[TM] ReFeP (#62), (010)-oriented surface, d_slab = 5.6 Å: magnetic moment per atom = 0.3 μ_B/atom